LC-ωPBE-D3(BJ)/SMD//B3LYP-D4 run on Ge-Si oxidation in GeH(SiH3)(OH)-SiH3 (cluster model for SiGe) by peroxyethanoic acid with added HF, aqueous, stepwise oxidation mechanism, with 3 additional explicit waters, etchant as a preformed complex at 1 M (remark: this method missed its lab check; the change with temperature is unreliable; ωB97M-V's barriers for Ge and SiGe are far above those from measured etch rates) finished: log10 of the pseudo-first-order Eyring rate constant per bond in s⁻¹ at 80 °C and 1 mol/L preassociated etchant = -3.5
B3LYP-D4/C-PCM with no outer waters run on water-solvated [TiCl3(H2O)3] complex, octahedral, S = 1/2 finished: max. harmonic vib. freq. = 3815 cm-1
HSE06 ΔSCF on r2SCAN geometries run on c-In2O3, Mg-Zn pair (MgIn–ZnIn), charge 0, on the In site with 6 O at 2.13 to 2.23 Å, atom: O with 1 O at 1.52 Å, 1 Mg at 2.05 Å and 2 In at 2.37 to 2.39 Å, 2.1 Å from the defect (remark: such values missed their lab check) finished: ΔEB(O 1s) relative to the perfect crystal = 2.21 eV
PBEsol on r2SCAN geometries run on Nb2N (P-31m), Ti migration by the vacancy mechanism, on Nb's site, paired with a vacancy of Nb (remark: the same calculation in r2SCAN missed its lab check) finished: activation energy of diffusion at a fixed vacancy concentration = 3.18 eV
HSE06 on r2SCAN geometries run on BP (F-43m) with 6.25% of the B atoms replaced by Mg (2.7×10²¹ cm⁻³), neutral dopants in a periodic supercell, undoped r2SCAN lattice parameters, without SOC (remark: not checked against measurements) finished: computed energy gap of the pure host crystal = 1.962 eV
r2SCAN-D4//ωB97X-D3(BJ) run on gas-phase dissociative ionization e⁻ + Sc(NH2)(OEt)2 → Sc(NH2)(OEt) + OEt⁺ (rearranged) + 2 e⁻ (remark: not checked against measurements) finished: thermodynamic threshold energy at 0 K = 11.24 eV
r2SCAN+rVV10 run on a free-standing (101) film of 6 cation layers cut from anatase (I41/amd) TiO2, 2×1 cell, bare, doped with 1 Y for Ti and 1 interstitial H per 39 Å² cell, dopants in the second cation layer (remark: this method missed its lab check) finished: segregation energy ΔE_seg (zero for Y at the film centre, negative = more stable) = -0.101 eV per Y
r2SCAN with a full core hole run on a-Ga-Zn-O (cation ratio Ga:Zn = 1:1), O atom (neighbours Ga at 1.83 Å (which has 4 O), Zn at 1.92 Å (3 O), Zn at 1.92 Å (4 O); 2.86 Å from the defect) at an O vacancy (charge 0; the missing O was bonded to 1 Ga and 2 Zn; nearest metals Ga at 1.5 Å, Zn at 1.6 Å, Zn at 1.7 Å, Zn at 3.5 Å and Zn at 3.6 Å) (remark: such values missed their lab check; a learned potential made the glass) finished: chemical shift of the O K absorption edge onset vs. the same atom with the defect absent = -0.20 eV, defect-induced shift of the same atom's O K-edge absorption centroid = 0.01 eV
HSE06 on r2SCAN geometries run on amorphous In-Zn oxide (In:Zn = 1:2), Zn atom (bonded to 5 O at 1.95 to 2.46 Å), defect-free, quenched sample 7 (remark: such values missed their lab check; a learned potential made the glass) finished: ⁶⁷Zn quadrupole coupling constant (C_Q) = 16.3 MHz
RPBE//rev-vdW-DF2 run on CH3CH(CH3)OH* → CH3CH(CH3)O* + H* on EtCp-precovered Mo(110) (2.3 EtCp/nm²), surface cell area 1.75 nm² (remark: any barrier to entering the layer is left out) finished: saddle-point energy with respect to the gaseous reactant = 1.03 eV
DFT-r2SCAN run on interstitial oxygen in amorphous indium gallium zinc oxide (In:Ga:Zn = 2:1:2), where the defect of charge 0 is a peroxide species, first O coordinated to Zn at 1.95 Å and In at 2.14 Å, second to In at 2.17 and 2.34 Å, EF at the bottom of the conduction band, with respect to 1/2 O2 (remark: a learned potential made the glass; not checked against measurements, and a related check on crystals missed; a single hole may be bound too weakly; one site in one model) finished: formation energy of the defect in the -1 charge state = 0.47 eV
DFT-HSE06 run on HfO2 (Pca21), Y on Hf's site next to Y on Hf's site, charge -1, spin 1/2, about C1 symmetry, nucleus: Y with 8 O at 2.15 to 3.02 Å, part of the defect, 2.38 Å from the atom with the most spin (remark: this charge is never the stable one; the electron may be partly the host's own; the isotropic part lacks core polarization) finished: ⁸⁹Y principal hyperfine coupling constant (smallest in magnitude) = 0.22 MHz, intermediate-magnitude principal value of the ⁸⁹Y hyperfine tensor = 1.80 MHz, ⁸⁹Y hyperfine A-tensor eigenvalue of largest magnitude = 1.91 MHz
DFT-HSE06 run on 4H-SiC (P63mc), F on C's site next to vanadium (V, which isn't a vacancy) on Si's site, 4H polytype, charge +3, spin 1/2, on the quasi-cubic site of C and the quasi-cubic site of Si, about C1 symmetry, nucleus: C with 3 Si at 1.86 to 1.89 Å and 1 V at 1.91 Å, 1.91 Å from the atom with the most spin finished: ¹³C hyperfine tensor eigenvalue with the smallest absolute value = -12.0 MHz, ¹³C hyperfine tensor eigenvalue with the second-largest absolute value = -16.3 MHz, A(¹³C) principal value (largest in magnitude) = -18.5 MHz, core spin-polarisation contribution to the ¹³C Fermi contact term = 2.84 MHz
DFT-HSE06 run on rutile GeO2, Al-Si pair (AlGe–SiGe), charge 0, spin 1/2, about Cs symmetry, nucleus: Al with 6 O at 1.84 to 2.01 Å, part of the defect, 2.01 Å from the atom with the most spin (remark: the isotropic part lacks core polarization) finished: ²⁷Al principal hyperfine constant Aii (smallest in magnitude) = -10.8 MHz, aluminum-27 A-tensor principal value ranked second by magnitude = -13.5 MHz, largest-magnitude principal component of A(²⁷Al) = -13.6 MHz
PBE0-D3(BJ)//ωB97X-D3(BJ) run on the product complex of the gas-phase protolysis Rh(C2H4)2Cp + PH3 → Rh(C2H4)2(PH2) + CpH, singlet (remark: not checked against measurements) finished: H(298 K) − ΣH(free reactants, 298 K) = 28.3 kJ mol⁻¹
RPBE//r2SCAN+rVV10 run on hydroxylated rutile SnO2(110) with terminal OH at 4.7 nm⁻² and bridging OH at 4.7 nm⁻², reaction O-H* + ZnEt2 → O-ZnEt* + C2H6 (first ligand exchange), 1.29 nm² surface cell (remark: not checked against measurements; sensitive to the slab's thickness) finished: reaction energy ΔE, separated reactants → separated products = -0.83 eV, best-site reaction energy including product desorption, from separated reactants to separated products (best of the sites found) = -1.20 eV, E_rxn with the gaseous product still adsorbed, relative to the separated reactants = -0.68 eV, desorption energy E_des (gaseous product) = -0.15 eV
G0W0@ωB97X-D3(BJ)//ωB97X-D3(BJ) run on gaseous GaMe2(OEt), name: ethoxodimethylgallium (remark: not checked against measurements) finished: negative of the energy of occupied level 2 relative to vacuum, counted from the highest, degenerate levels grouped = 10.5 eV, negative of the energy of occupied level 3 relative to vacuum, counted from the highest, degenerate levels grouped = 12.5 eV, negative of the energy of occupied level 4 relative to vacuum, counted from the highest, degenerate levels grouped = 13.0 eV, negative of the energy of occupied level 5 relative to vacuum, counted from the highest, degenerate levels grouped = 13.5 eV, negative of the energy of occupied level 6 relative to vacuum, counted from the highest, degenerate levels grouped = 14.1 eV, negative of the energy of occupied level 7 relative to vacuum, counted from the highest, degenerate levels grouped = 14.3 eV
r2SCAN+rVV10 run on a shorted capacitor of polar (Pca21) Hf0.5Zr0.5O2 (111) between Ru(0001) electrodes, 6 cation planes thick, ordered alloy, hcp Ru strained to fit the film, abrupt single-domain model, polarization counted from cubic fluorite, with In in place of all the outermost cations and 1/2 O removed for each outermost cation at its top interface, polarized toward the top interface (remark: not checked against measurements) finished: fraction of the bulk out-of-plane polarization retained at the center of the film = 136 %
DFT-r2SCAN run on orthorhombic HfSi2 (No. 63), C49-type, c < a < b, uniaxial tensile stress along [001], other stress components zero (remark: past the first instability in r2SCAN) finished: strain perpendicular to both the pulling direction and [100] at 26.2% axial extension = -4.7 %
ωB97X-D3(BJ) run on the reactant complex of the gas-phase protolysis Zr(N(CH3)2)4 + N2H4 → Zr(N(CH3)2)3(NH2NH) + HN(CH3)2, singlet finished: r(H–N) for the bond made in the reaction = 2.24 Å, Mayer bond order (MBO) of the H–N bond created during the reaction = 0.00
DFT-r2SCAN run on h-BN (P63/mmc), Be on B's site next to N on B's site, at the measured lattice, charge +1, atom: Be with 3 N at 1.52 to 1.62 Å, part of the defect finished: Be Bader charge q (ground state) = 1.66 e
ωB97X-D3(BJ) run on gas-phase protonolysis TS for In(CH3)3 + CH3CH(CH3)OH → In(CH3CH(CH3)O)(CH3)2 + CH4, reaction path with spin multiplicity 1 finished: r(H–C) for the bond being formed = 1.44 Å, H–C Mayer bond order (forming bond) = 0.47
DFT-PBEsol run on (101) surface of α-cristobalite SiO2 with 4.9 Q³ silanols/nm², band of the antisymmetric deformation of CH3 bonded to N (12 modes per cell) at the reacting site after the step O-H* + Mo(NMe2)4 → O-Mo(NMe2)3* + HNMe2, cell area 1.6 nm² (remark: not checked against measurements; the product may have lower forms; rough, from few k-points) finished: IR intensity per cell summed over both in-plane directions = 72 km/mol
transition-state theory with Eckart tunneling on ωB97M-V//ωB97X-D3(BJ) run on the gas-phase ligand exchange Nb(CH3O)5 + SiH3N(CH3)2 → Nb(N(CH3)2)(CH3O)4 + SiH3OCH3 (remark: not checked against measurements; overstated, as the saddle lies below the reactants) finished: log10(k∞/k_coll) at 100 °C = -6.3, log10(k∞/k_coll) at 200 °C = -6.5, log10(k∞/k_coll) at 300 °C = -6.7, log10(k∞/k_coll) at 400 °C = -6.7
DFT-r2SCAN run on P at the Σ3 (112)[1-10] symmetric tilt grain boundary in bcc W, substituting for W 1.4 Å from the boundary plane, one solute atom per 0.74 nm² (remark: this method missed its lab check) finished: E_seg relative to a substitutional site in bulk W (negative if bound) = -0.73 eV
r2SCAN+rVV10 run on a free-standing (100) film of 8 cation layers cut from anatase (I41/amd) TiO2, 2×1 cell, with 4 NH3 taken up on each face per 72 Å² cell (remark: not checked against measurements) finished: mean surface M–(μ_3-O) bond distance = 1.98 Å, average Bader charge on surface O atoms bonded to 3 cations = -1.21 e, avg. M–OH bond length (surface OH, bound to 1 cation) = 2.01 Å, mean Bader charge of surface μ_1-OH = -0.69 e
DFT-HSE06 run on extra oxygen atom in an interstitial position near the Al2O3/SiC(0001) boundary (4H polytype), d = 5.2 Å into a-Al2O3, interface 2 (4H-SiC C face, (000-1)), 2Al bonded at charge 0, 3Al bonded at charge -2 (remark: one site in one model; shallow levels aren't counted; the defect moves or rebonds away from this site; its depth differs with its charge) finished: most stable defect charge state at the valence-band edge of 4H-SiC = 0.00 e, defect charge state with the Fermi level at the conduction band edge of 4H-SiC = -2 e
r2SCAN on HSE06 geometries run on zinc blende GaAs (No. 216), Pt atom occupying a Ga lattice site (PtGa), charge -2, spin 1/2, about Cs symmetry, nucleus: Pt with 4 As at 2.41 to 2.42 Å, part of the defect and with the most spin (remark: transition-metal guests' couplings missed their lab check; much of the isotropic part may be the PAW potential's error; the orbital term is left out, and may be large; in a test radical the isotropic part was over 25% off the all-electron value) finished: isotropic hfcc for ¹⁹⁵Pt = -4.44 MHz
r2SCAN+rVV10 run on clean Si(001)-2x1 with its in-plane lattice constant changed by −1.5%, neutral Bi atom on Si's site, 2.29 nm² surface cell (remark: this method missed its lab check; may include the trapping of the dopant's carrier; the reference's carrier lies at the surface, so it depends on that one's depth) finished: segregation energy from the ninth to the sixth atomic layer, negative if favourable = -0.14 eV
optB86b-vdW on r2SCAN geometries run on cubic HfC (No. 225), Fe diffusion via vacancies, substitutional on the C site, paired with a C vacancy, chemical potentials limited by the elemental phases or spontaneous vacancy formation, competing compounds neglected (remark: the same calculation in r2SCAN missed its lab check; diffusion in real samples may be far faster) finished: Hf-rich activation energy for diffusion via equilibrium vacancies = 2.18 eV, C-rich activation energy for diffusion via equilibrium vacancies = 3.60 eV
HISS run on V_O with added N near the a-SiO2/a-InGaZnO4 interface, 2.2 Å deep in a-InGaZnO4, measured from interface 2 (remark: one site in one model; a metastable level in HSE06; the glass itself may hold the carrier; the defect moves or rebonds away from this site; includes a wider rearrangement of the stack; an unsure charge correction; the same calculation in HSE06 missed its lab check) finished: thermodynamic transition level ε(+3/+2) relative to the valence band maximum of amorphous InGaZnO4 = 2.86 eV
DFT-PBEsol run on p(2×2)-O on Ru(0001) at a quarter monolayer in hcp hollows, band of the in-plane vibration of H bonded to three Ru (the lower in wavenumber of 2 such; one mode per cell) at the reacting site after the step Pt(MeCp)Me3 → C9H15Pt* + H* (Pt(MeCp)Me3 dissociates at a C-H bond of the ring's methyl), cell area 1.0 nm² (remark: not checked against measurements; the product may have lower forms) finished: out-of-plane IR intensity per cell = 0.0 km/mol